Simulation summary

We ran HSE06 on BaNiS2 (P4/nmm) and found that its hole density of states mass is 1.4 m_e and its effective density of valence states at 300 K is 4.3e+19 per cm³. We ran r2SCAN on FeSi$_3$Y$_3$ (C2/m) and found that its elastic constant (C44) is 79.8 GPa, its elastic constant (C55) is 55.9 GPa, its elastic constant (C66) is 74.9 GPa, its elastic constant (C15) is -8.1 GPa, its elastic constant (C25) is 0.8 GPa and its elastic constant (C35) is 1.1 GPa. We ran r2SCAN+U on Fe2RhO6 (P42/mnm) and found that its states at the Fermi level is 0.19 per eV per atom. We ran r2SCAN on Cu$_2$In$_9$La$_3$ (Immm) and found that its interband ε2 (3 eV) is 16 and its interband ε2 (5 eV) is 6.1.